Simulation summary

cubic BiPb3Te4 in Pm-3m, H interstitial defect (H_i) / r2SCAN+rVV10 / volume that one added H atom takes up 2.3 Å³ / change of the cell's net moment with one H atom added 0.00 μB
GaAl3Te6 in P1 / r2SCAN+rVV10 / shear modulus 19 GPa / Young's modulus 47 GPa
orthorhombic YBC in Cmcm / GGA-PBEsol / bulk modulus 141 GPa
orthorhombic strontium lanthanum gallate in Cmcm / HSEsol / computed band gap 4.75 eV
GdAl23GeSi5O48 in P1 / r2SCAN meta-GGA / volume 9.7 Å³ per atom
Rb3TlCu2Nb2O2Te6 in P21 / r2SCAN meta-GGA / energy of formation -1.07 eV per atom
Zr7AgGa2 in P4/mmm / GGA-PBEsol / shear modulus 51 GPa / Young's modulus 133 GPa
tetragonal TaSiP in P4/nmm / r2SCAN meta-GGA / shear modulus 116 GPa / Young's modulus 288 GPa